With r²SCAN, we obtain for triclinic Fe<sub>3</sub>KO<sub>6</sub>Rb<sub>2</sub> [#2] a calculated E<sub>CBM</sub> − E<sub>VBM</sub> over the mesh k-points only (may exceed the true E<sub>g</sub>, taken as 0 if below 0.1 eV) of 0.95 eV.